Computed values

compound & system & method & remark & d$_{avg}$ of the bonds involved in the stretching mode [angstrom] \\
\hline
hydroxylated α-cristobalite SiO$_2$(101) (single silanols, 4.9 OH/nm²) & band of the C-C stretch of CH3 bonded to C (mixed with the N-C stretch of CH3 bonded to N; the higher in wavenumber of 2 such; 3 modes per cell) at the reacting site after the step O-H* + Hf(NEtMe)4 → O-Hf(NEtMe)3* + HNEtMe, 1.6 nm² cell & rev-vdW-DF2 & the product may have lower forms & 1.527 \\